First-principles data

formula  system  method  remark  result
Y_Ta in a-Ta₅₀Si₂₀N₃₀  average over sites  PBEsol on r²SCAN geometries  not checked against measurements; a learned potential made the glass; sites were chosen for an easy hop of the host's atom  binding energy to a neighbouring Ta vacancy (positive if they attract) 0.76 eV; barrier to hop into a neighbouring Ta vacancy 0.72 eV; activation energy of the vacancy hop relative to Ta's own (barrier difference less binding) -1.80 eV
Pt on Ta's site in amorphous Ru37Ta37N26  mean over sites  PBEsol on r²SCAN geometries  not checked against measurements; a learned potential made the glass; only 2 sites gave a value; sites were chosen for an easy hop of the host's atom  binding energy to a neighbouring Ta vacancy (positive if they attract) -0.08 eV; barrier to hop into a neighbouring Ta vacancy 0.78 eV; activation energy of the vacancy hop relative to Ta's own (barrier difference less binding) -0.69 eV
Pt_Ta in a-Ir₄₅Ta₅₅  average over sites  DFT (r2SCAN)  not checked against measurements; a learned potential made the glass; only 2 sites gave a value; sites were chosen for an easy hop of the host's atom  binding energy to a neighbouring Ta vacancy (positive if they attract) -0.57 eV; barrier to hop into a neighbouring Ta vacancy 0.29 eV
Zr on Ta's site in amorphous TaB2  mean over sites  PBEsol on r²SCAN geometries  not checked against measurements; a learned potential made the glass; sites were chosen for an easy hop of the host's atom  binding energy to a neighbouring Ta vacancy (positive if they attract) 0.18 eV; barrier to hop into a neighbouring Ta vacancy 1.81 eV; activation energy of the vacancy hop relative to Ta's own (barrier difference less binding) -0.34 eV